Calculated properties

- Ge5C3 [P-43m], same cell size and shape as Si5C3: BLYP (remark: without LO-TO splitting) highest zone-center phonon frequency 690 cm-1
- Sb2Se2Te, sheet, -1.5% biaxial strain in its plane: GGA-PBE theoretical band gap 0.79 eV